rev-vdW-DF2 predicts that monoclinic tantalum tin platinum telluride TaSnPt2Te8 [P2/m, monoclinic] (+1.5% (001) biaxial strain) has a volume of 28.2 Å³/atom.

GFN1-xTB (tight binding) gives GeSi5N8 [Pm] (+3% uniaxial strain along [010], other dimensions held) an energy relative to the unstrained cell of 11.11 meV/atom and a uniaxial stress, positive in tension of 10.04 GPa.